First-principles data

* MoZrTi2Te8 (P2/m): rVV10 mean distance from the Te site to its 3 nearest neighbours 2.833 Å
* PtSnTe4 (C2/m): r2SCAN+rVV10 mean distance from the Te site to its 3 nearest neighbours 2.825 Å